Simulation summary

Q: What does r2SCAN give for BaAuH₃ (#221)?
A: The average volume per atom is 13.5 A^3/atom.

Q: What does r2SCAN give for Ti₂Sn (#139)?
A: The ΔH_f is -0.33 eV atom⁻¹.